DFT results

Formula  Symmetry  Method  Result
tetragonal Pr5GeSi2  I4/mcm, tetragonal  r²SCAN  states at the Fermi level 0.62 per eV per atom
orthorhombic RaCeO3  Imma, orthorhombic  r²SCAN  field gradient Vzz (Ra) -10.3 ×10²¹ V/m²; field gradient's asymmetry (Ra) 0.66; field gradient Vzz (Ce) -2.72 ×10²¹ V/m²; field gradient's asymmetry (Ce) 0.84
orthorhombic Ag3BS4  Pmn2_1, orthorhombic  r²SCAN  nearest neighbours (B–S) 1.90 Å; nearest neighbours (Ag–S) 2.46 Å
Lu2Ru3Si5  P4/mnc  r²SCAN  electrons per atom (filled shells, Lu 5d) 2.4; band centre from the Fermi level (filled shells, Lu 5d) -3.23 eV; electrons per atom (filled shells, Lu 4f) 14; band centre from the Fermi level (filled shells, Lu 4f) -4.90 eV; electrons per atom (filled shells, Ru 4d) 7.5; band centre from the Fermi level (filled shells, Ru 4d) -3.03 eV